Computed values

compound; space group; case; method; remark; result; lab value
CdSnO3; R3c; -; MACE-MPA-0 (machine-learned potential); -; lowest optical phonon at the zone centre (negative if imaginary) 89.24 cm⁻¹; -
CaHg₂; P6/mmm, no. 191; -; DFT-r2SCAN; -; "lattice constant a 4.924 Å; lattice constant c 3.615 Å; density 9.653 g/cm³; mean distance to the nearest neighbour 3.018 Å; shortest distance between two atoms 2.843 Å"; a = 4.887, c = 3.573 Å (AlB2 type)
MgSb₂F₈; C2/m, no. 12; 2D sheet, 1 monolayer; r2SCAN+D3(BJ); doubtful; mean electron mass 4.00 m_e; -
La2Pd6B; R-3m; C substituting for B, 1 in 4; DFT-r2SCAN; -; substitution energy 2.2 eV; -